## zinc-blende gallium(III) phosphide, neutral Ga vacancy, P-rich limit, 32-atom supercell
MACE-MPA-0+D3(BJ) (machine-learned potential) results
defect formation enthalpy ΔHf: 1.8 eV

## Al₂PAs (space group No. 160), neutral antisite As on the P sublattice, relative to the pure elements, supercell of 28 atoms
DFT (LDA) results
remark: doubtful: it includes the strain energy of another functional's geometry
defect formation enthalpy ΔHf: 0.2 eV

## ZrTi₂N₃ (space group No. 164), neutral B at an interstitial site, relative to the pure elements, supercell of 24 atoms
DFT-PBEsol results
defect formation enthalpy ΔHf: 4.5 eV

## Ge₂SbGaTe₅ (space group No. 156), neutral antisite Sb on the Te sublattice (next to 3 Ga), relative to the pure elements, supercell of 36 atoms
MACE-MPA-0 (machine-learned potential) results
remark: doubtful: it includes the strain energy of another functional's geometry
defect formation enthalpy ΔHf: 0.7 eV

## TiPtGe (space group No. 160), neutral O at an interstitial site, -0.5% biaxial (111) strain, 24-atom supercell, elemental reference states
DFT-PBE results
remark: doubtful: it includes the strain energy of another functional's geometry
defect formation enthalpy ΔHf: 0.1 eV

## AgCd2AlTe4 (space group Pmm2), neutral Te vacancy (next to 2 Al and 2 Cd), 32-atom cell, from the pure elements
DFT (r2SCAN) results
defect formation enthalpy ΔHf: 3.5 eV

## SnGeO4 (space group Cmmm), neutral Sn-on-Ge antisite, 24-atom cell, from the pure elements
MACE-MPA-0 (machine-learned potential) results
defect formation enthalpy ΔHf: -0.1 eV

## Zr2S3Te (space group P3m1), neutral Zr vacancy (3-fold site), 24-atom cell, from the pure elements
PET-OMat-S (machine-learned potential) results
remark: doubtful: it includes the strain energy of another functional's geometry
defect formation enthalpy ΔHf: 3.5 eV

## 3R-molybdenum disulphide, neutral antisite Mo on the S sublattice (site 2 of 2), -1% biaxial (0001) strain, 36-atom supercell, Mo-rich conditions
PET-OMat-S (machine-learned potential) results
remark: doubtful: it includes the strain energy of another functional's geometry
defect formation enthalpy ΔHf: 3.0 eV

## Al₂SbBi (space group No. 6), neutral antisite Sb on the Al sublattice (site 6 of 6), relative to the pure elements, supercell of 24 atoms
DFT-PBEsol results
remark: doubtful
defect formation enthalpy ΔHf: 1.2 eV

## Cu6Hg3As4S12 (space group R3), neutral As vacancy (site 2 of 2), 25-atom cell, from the pure elements
PET-MAD-S 1.6 (machine-learned potential) results
defect formation enthalpy ΔHf: 1.7 eV

## SnSiO₄ (space group No. 20), neutral H at an interstitial site, relative to the pure elements, supercell of 24 atoms
DFT-PBE results
defect formation enthalpy ΔHf: 0.5 eV

## In3NAsSb (space group P3m1), neutral In vacancy (next to 1 As and 3 Sb), 24-atom cell, from the pure elements
PBE+D3 results
remark: doubtful: it includes the strain energy of another functional's geometry
defect formation enthalpy ΔHf: 0.9 eV

## Ge₃C (space group No. 115), neutral antisite C on the Ge sublattice (next to 4 Ge), Ge-rich limit, 32-atom supercell
DFT-PBE results
defect formation enthalpy ΔHf: -1.5 eV

## GaAl₅ (space group No. 12), neutral Al vacancy (site 3 of 3), Ga-rich limit, 36-atom supercell
DFT-PBEsol results
defect formation enthalpy ΔHf: 0.6 eV

## WMoB₄ (space group No. 160), neutral antisite W on the Mo sublattice, relative to the pure elements, supercell of 24 atoms
DFT (LDA) results
defect formation enthalpy ΔHf: 0.3 eV

## Ga4PAsSb2 (space group P3m1), neutral Ga-on-P antisite, 32-atom cell, from the pure elements
MACE-MPA-0 (machine-learned potential) results
defect formation enthalpy ΔHf: 1.0 eV

## Li2PdIn (space group F-43m), neutral Li-on-Pd antisite, 32-atom cell, from the pure elements
DFT-PBEsol results
remark: doubtful: it includes the strain energy of another functional's geometry
defect formation enthalpy ΔHf: 0.9 eV

## Y₃Au₂ (space group No. 127), neutral H at an interstitial site, Au-rich limit, 30-atom supercell
MACE-MPA-0 (machine-learned potential) results
defect formation enthalpy ΔHf: -1.0 eV

## Ge₄S₂TeSe (space group No. 6), neutral Ge vacancy (next to 1 S and 2 Se), relative to the pure elements, supercell of 32 atoms
SevenNet-l3i5 (machine-learned potential) results
remark: doubtful: it includes the strain energy of another functional's geometry
defect formation enthalpy ΔHf: 0.6 eV

## InAl₃AsPSb₂ (space group No. 25), neutral antisite Al on the In sublattice, relative to the pure elements, supercell of 32 atoms
PET-MAD-S 1.6 (machine-learned potential) results
defect formation enthalpy ΔHf: -0.3 eV

## Cr₃AlO₄Cl₄, neutral Cr vacancy (6-fold site) in a sheet, relative to the pure elements, supercell of 24 atoms
DFT (LDA) results
remark: doubtful: it includes the strain energy of another functional's geometry
defect formation enthalpy ΔHf: 3.3 eV

## zinc-blende aluminum antimonide, neutral Sb vacancy, Sb-rich limit, 32-atom supercell
PET-OMat-S (machine-learned potential) results
defect formation enthalpy ΔHf: 3.3 eV

## CdTiO3 (space group Imma), neutral Ti vacancy, 40-atom cell, from the pure elements
MACE-MPA-0 (machine-learned potential) results
defect formation enthalpy ΔHf: 14.2 eV

## InGaAlP₃ (space group No. 156), neutral Ga vacancy (site 1 of 2), relative to the pure elements, supercell of 36 atoms
PET-OMat-S (machine-learned potential) results
defect formation enthalpy ΔHf: 4.2 eV

## WMo₂C₃ (space group No. 187), neutral W vacancy, relative to the pure elements, supercell of 24 atoms
SevenNet-0 (machine-learned potential) results
defect formation enthalpy ΔHf: 3.5 eV

## PtTe (space group No. 166), neutral native Pt interstitial, Te-rich limit, 28-atom supercell
PET-OMat-S (machine-learned potential) results
defect formation enthalpy ΔHf: 1.4 eV

## MgZnO2 (space group P3m1), neutral Zn vacancy, 36-atom cell, from the pure elements
DFT-PBEsol results
defect formation enthalpy ΔHf: 5.8 eV

## ScInGa₂Se₆ (space group No. 164), neutral antisite Ga on the Sc sublattice, relative to the pure elements, supercell of 40 atoms
DFT-PBE results
defect formation enthalpy ΔHf: 2.5 eV

## Sn3Ge5Si4 (space group P3m1), neutral Ge vacancy (site 5 of 5), 36-atom cell, from the pure elements
DFT (r2SCAN) results
defect formation enthalpy ΔHf: 1.0 eV

## GaAl₄Sb₅ (space group No. 8), neutral Al vacancy (site 1 of 4), relative to the pure elements, supercell of 30 atoms
DFT-PBE results
remark: doubtful
defect formation enthalpy ΔHf: 2.4 eV

## Mo₂S₃Se (space group No. 156), neutral native S interstitial, relative to the pure elements, supercell of 24 atoms
PET-OMat-S+D3(BJ) (machine-learned potential) results
defect formation enthalpy ΔHf: 2.4 eV